Simulation summary

crystal & case & method & remark & hydrogen binding energy with respect to interstitial H 5.8 Å into amorphous InGaZn4O7 (positive = bound), Fermi level at the valence-band maximum of amorphous InGaZn4O7 [eV] \\
\hline
Zn vacancy plus added H near the amorphous HfO2/amorphous InGaZn4O7 interface & 2.2 Å into the amorphous InGaZn4O7 from interface 1 & r2SCAN & one site in one model; the defect moves or rebonds away from this site; includes a wider rearrangement of the stack; a lower state of another sort isn't counted; the passivant doesn't stay bonded at the defect; not checked against measurements & 0.78 \\